First-principles data

Task: estimate the PBE result for La$_{2}$Pt$_{4}$AlGeSi$_{2}$ [P4mm] (1/1 superlattice).
Answer: DOS within ~0.4 eV of E$_{F}$ 0.526 states/eV per atom

Task: estimate the LAK result for BaCaZrNbO$_{6}$ [Amm2] (2/2 superlattice).
Answer: DOS within ~0.4 eV of E$_{F}$ 0.146 states/eV per atom

Q: What does PBEsol give for LiSc [P4/mmm] (3/3 superlattice)?
A: The DOS within ~0.4 eV of E$_{F}$ is 1.231 states/eV per atom.

Task: estimate the LDA result for PdIrCo$_{4}$Pt$_{2}$ [P2/c] (2/2 superlattice).
Answer: DOS within ~0.4 eV of E$_{F}$ 1.252 states/eV per atom, spin polarization P close to the Fermi level -41.51 % and maximum local spin moment 1.810 μB

Task: estimate the r2SCAN result for ordered Hf$_{0.5}$Ti$_{0.5}$NbCN [P3m1] (2/2 superlattice).
Answer: DOS within ~0.4 eV of E$_{F}$ 0.229 states/eV per atom

Q: What does r2SCAN give for PdGe [P6$_{3}$/mmc]?
A: The DOS within ~0.4 eV of E$_{F}$ is 0.420 states/eV per atom.

Q: What does rSCAN give for Ti2NbVSi3Pd [Pmm2] (1 + 1 superlattice)?
A: The DOS within ~0.4 eV of E$_{F}$ is 0.628 states/eV per atom.

Q: What does LDA+SOC give for TaNbCN [P321] (1/1 superlattice)?
A: The DOS within ~0.4 eV of E$_{F}$ is 0.385 states/eV per atom.

Task: estimate the r2SCAN result for Ga$_{2}$NAs [Pmn2$_{1}$].
Answer: DOS within ~0.4 eV of E$_{F}$ 0.069 states/eV per atom

Q: What does revPBE give for TaTiCo$_{4}$Al$_{2}$ [P4/mmm] (1/1 superlattice)?
A: The DOS within ~0.4 eV of E$_{F}$ is 0.727 states/eV per atom and the spin polarization P close to the Fermi level is 7.94 %.

Q: What does PBEsol give for EuIn2Ge2 [P4mm]?
A: The DOS within ~0.4 eV of E$_{F}$ is 0.694 states/eV per atom, the spin polarization P close to the Fermi level is 69.60 % and the maximum local spin moment is 6.576 μB.

Q: What does revPBE give for TiNbRu$_{2}$Al$_{4}$ [P$\bar{4}$m2]?
A: The DOS within ~0.4 eV of E$_{F}$ is 0.417 states/eV per atom.

Task: estimate the LDA result for CoNiAl$_{2}$ [P4/mmm].
Answer: DOS within ~0.4 eV of E$_{F}$ 0.568 states/eV per atom, spin polarization P close to the Fermi level 0.20 % and maximum local spin moment 0.373 μB

Task: estimate the LDA result for HfSeTe [C2/m].
Answer: DOS within ~0.4 eV of E$_{F}$ 0.205 states/eV per atom

Q: What does revPBE give for TiRu$_{2}$Al [P4/mmm] (remark: doubtful: the average over energy may be far from the value at the Fermi level itself, and can even change the other way)?
A: The DOS within ~0.4 eV of E$_{F}$ is 0.563 states/eV per atom.

Task: estimate the LDA result for Pb$_{2}$CSi [P$\bar{4}$m2].
Answer: DOS within ~0.4 eV of E$_{F}$ 0.250 states/eV per atom

Task: estimate the LDA result for ordered Hf$_{0.5}$Zr$_{0.5}$C [P$\bar{6}$m2].
Answer: DOS within ~0.4 eV of E$_{F}$ 0.157 states/eV per atom

Task: estimate the PBEsol result for PdAu [P-6m2].
Answer: DOS within ~0.4 eV of E$_{F}$ 0.679 states/eV per atom

Q: What does PBE give for FeMnB2 [Pmc21]?
A: The DOS within ~0.4 eV of E$_{F}$ is 0.562 states/eV per atom, the spin polarization P close to the Fermi level is -43.49 % and the maximum local spin moment is 1.655 μB.

Q: What does PBE+D3(BJ) give for ZnO [P4/nmm] (remark: doubtful)?
A: The DOS within ~0.4 eV of E$_{F}$ is 0.054 states/eV per atom.

Q: What does vdW-DF-cx give for HfTiN [Pmn2$_{1}$]?
A: The DOS within ~0.4 eV of E$_{F}$ is 0.498 states/eV per atom.

Task: estimate the PBEsol result for MgNb3 [Pm-3n] (remark: doubtful: the average over energy may be far from the value at the Fermi level itself, and can even change the other way).
Answer: DOS within ~0.4 eV of E$_{F}$ 1.375 states/eV per atom

Q: What does r²SCAN+rVV10 give for VMoSSeTe$_{2}$ [P3m1] (1/1 superlattice)?
A: The DOS within ~0.4 eV of E$_{F}$ is 0.195 states/eV per atom, the spin polarization P close to the Fermi level is -27.69 % and the maximum local spin moment is 1.042 μB.

Task: estimate the r2SCAN result for ordered Ti$_{3}$Al$_{0.5}$In$_{0.5}$C [P4/mmm] (1/1 superlattice).
Answer: DOS within ~0.4 eV of E$_{F}$ 0.641 states/eV per atom

Task: estimate the vdW-DF-cx result for Ta2CuAgS4 [P3m1] (1 + 1 superlattice).
Answer: DOS within ~0.4 eV of E$_{F}$ 0.117 states/eV per atom

Task: estimate the SCAN result for Th$_{2}$Sn$_{3}$Bi$_{3}$ [R$\bar{3}$m] (1/1 superlattice).
Answer: DOS within ~0.4 eV of E$_{F}$ 0.571 states/eV per atom

Task: estimate the MS2 result for δ-HfN.
Answer: DOS within ~0.4 eV of E$_{F}$ 0.299 states/eV per atom

Task: estimate the LDA result for PdCo$_{2}$Pt [C2/m].
Answer: DOS within ~0.4 eV of E$_{F}$ 1.209 states/eV per atom, spin polarization P close to the Fermi level -59.29 % and maximum local spin moment 1.834 μB

Task: estimate the PBE result for Ti4Al2CN [P-3m1] (1 + 1 superlattice).
Answer: DOS within ~0.4 eV of E$_{F}$ 0.439 states/eV per atom

Q: What does PBEsol give for HfMoV$_{2}$O$_{8}$ [C222] (2/2 superlattice)?
A: The DOS within ~0.4 eV of E$_{F}$ is 0.552 states/eV per atom, the spin polarization P close to the Fermi level is 77.44 % and the maximum local spin moment is 1.547 μB.

Q: What does PBEsol give for Ga$_{4}$PAsBiSb [Cm] (2/2 superlattice) (remark: doubtful: the k-mesh, or the interpolation on it, may be too coarse)?
A: The DOS within ~0.4 eV of E$_{F}$ is 0.087 states/eV per atom.

Task: estimate the PBEsol result for GaInNAs [P3m1].
Answer: DOS within ~0.4 eV of E$_{F}$ 0.324 states/eV per atom